[DFT-r2SCAN] Mn-Co compound MnCo3 in Pmmn: imaginary part of the interband dielectric function at 0.5 eV = 86, imaginary part of the interband dielectric function at 0.75 eV = 44, imaginary part of the interband dielectric function at 1 eV = 32, imaginary part of the interband dielectric function at 1.25 eV = 30, imaginary part of the interband dielectric function at 1.5 eV = 28, imaginary part of the interband dielectric function at 2 eV = 24
[r2SCAN+U] BaCoRuO5 in P-1: atomic volume = 13.0 Å3/atom